DFT results

surface step SiI$_3$OC(CH$_3$)(CHC(CH$_3$)(O))* → acac* + SiI$_3$* on the Ni/Si-terminated NiSi(111) surface, acac: acetylacetonate by rev-vdW-DF2 (remark: this method missed its lab check; a lower, chelated state may have been missed; only an estimate, as no saddle converged) -> activation energy (E$_a$) relative to the adsorbed reactant state 0.52 eV